Crystal; Method; Remark; E_th (thermochemical, 0 K) [eV]
H⁻ formation from gaseous AlHBr2 by electron-induced ion-pair dissociation, leaving AlBr2⁺; ωB97M-V//ωB97X-D3(BJ); not checked against measurements; 10.26